First-principles data

Sr7CaAs4 in C2/m
functional: PET-OMat-S (machine-learned potential)
isotropic aggregate V_S: 2.350 km s⁻¹
Θ_D (elastic): 240.7 K

orthorhombic YSc4AlN6 in Pmmm
functional: LAK
directional harmonic mean hole mass ⟨1/m_h*⟩⁻¹: 0.374 m_0